DFT results

LaTiN2 (Pnma) by DFT-PBEsol => mass per unit volume 6.72 g/cm³, energy relative to the most stable decomposition products 30 meV atom⁻¹, total DOS at the Fermi energy 0.39 per eV per atom